Bi adatom on Pt(111) by r²SCAN+rVV10 (remark: the program warned about an electronic state) => distance to the closest Pt atom at the transition state for the easiest surface hop 2.59 Å, transition-state height above the clean surface's topmost atom, for the lowest-barrier hop 2.09 Å, net atomic charge from Bader analysis at the saddle of the easiest hop 0.79 e, magnitude of the adatom's Hirshfeld spin moment at the transition state of the lowest-barrier hop 0.00 Bohr magnetons